Measurements on Cu (Fm-3m) find a = 3.615 Å (ccp). face-centered cubic Cu was studied in DFT (PBE), where its average nearest-neighbor distance equals 2.569 Å, its lattice parameter a equals 3.634 Å and its average nearest-neighbor distance at the 12-coordinate Cu site equals 2.569 Å. HfN₃NbTi (No. 164) (+3% [0001] uniaxial strain, lateral dimensions fixed) was studied in r2SCAN meta-GGA, where its average nearest-neighbor distance equals 2.200 Å, its shortest N–neighbor distance in the first coordination shell equals 2.128 Å and its longest N–X distance (X = first-shell neighbor) equals 2.262 Å. Within DFT (PBEsol), GaMg₆Sb (No. 25) (cell parameters taken from Ag₆GaSb) is found to have an average nearest-neighbor distance of 2.854 Å and an average nearest-neighbor distance at the 12-coordinate Mg site of 2.919 Å. Within PBE+D3(BJ), ordered Ba₀.₅Sr₀.₅O₁₀ (No. 89) (+2% [110] uniaxial strain, lateral dimensions fixed) is found to have an average nearest-neighbor distance of 1.401 Å, a shortest O–neighbor distance in the first coordination shell of 1.233 Å and a longest O–X distance (X = first-shell neighbor) of 1.278 Å.